Calculations on Sn8AuAgNi4 (space group #12) with r²SCAN yield a mean distance from Au to its 8 nearest neighbours of 2.825 Å and a mean distance from Ag to its 8 nearest neighbours of 2.833 Å.